An O atom (bonded to 1 In and 2 Ga; 3.98 Å from the defect) at an O vacancy (charge +2; the missing O was bonded to 2 In and 2 Ga; nearest metals Ga at 2.0 Å, Ga at 2.3 Å, In at 2.5 Å, In at 2.5 Å and Ga at 3.0 Å) in a-InGaZnO<sub>4</sub> model prepared by cooling at 3 K/ps was studied in HSE06 on r²SCAN geometries (remark: such values missed their lab check; a learned potential made the glass), where its C_Q (e²qQ/h) of ¹⁷O equals 5.39 MHz.